Calculated properties

## SmAuO₂ (R-3m, rhombohedral)
HSE06 results
maximum site-projected spin moment: 5.019 Bohr magnetons

## C₆H₈Cl₆Cu₂N₄ (P-1, triclinic)
HSE06+D3(BJ) results
remark: not the ground state
maximum site-projected spin moment: 0.637 Bohr magnetons